Zn8Ge8Sb15As (C2) was studied in HSEsol, where its net magnetic moment μ equals 0.0 Bohr magnetons per atom.
PbSnO4 (Cmmm) was studied in HSE06, where its formation energy equals -1.2 eV/atom.
W as a dilute alloying solute in Sc3Si5 (scandium silicide) (P-62m) was studied in r2SCAN, where its dissolution energy of tungsten equals 0.63 eV, its enthalpy of solution of W at saturation equals 1.57 eV and its W-induced volume change per dopant atom equals 5.2 Å3.
Ba2Ti2O5 (barium titanium oxide) (P4/mmm) was studied in r2SCAN, where its formation energy equals -3.1 eV/atom.
Ho3Ag4Sn4 intermetallic (Immm) was studied in r2SCAN (remark: 4f moments left out), where its net magnetic moment μ equals 0.0 Bohr magnetons per atom.
the Mo5GeB2(114) surface (I4/mcm) was studied in r2SCAN, where its surface energy equals 2.7 J m-2.
MgVO3 (magnesium vanadium oxide) (Cmcm) was studied in r2SCAN, where its rigidity modulus equals 37 GPa and its E equals 100 GPa.
Within r2SCAN+rVV10, Pr2PdBi4 intermetallic (P-4m2) (remark: 4f moments left out) is found to have a net magnetic moment μ of 0.0 Bohr magnetons per atom.
W7Mo (Im-3m) was studied in r2SCAN, where its net magnetic moment μ equals 0.0 Bohr magnetons per atom.
Within r2SCAN+U+rVV10, Ni2LaSbO6 (P-1) is found to have a B0 of 138 GPa.
Within r2SCAN, the (110) surface of CaF2 (Fm-3m) is found to have a surface energy of 0.7 J m-2. Measurements on CaF2 (fluorite, Fm-3m) find a surface energy of 0.45 J/m² (controlled cleavage).
C14 Ni3Nb2Si was studied in r2SCAN, where its theoretical density equals 8.35 g/cm³, its energy above the lowest-energy combination of other phases equals 9 meV per atom, its E_coh per atom equals 5.75 eV/atom and its N(EF) equals 0.59 per eV per atom.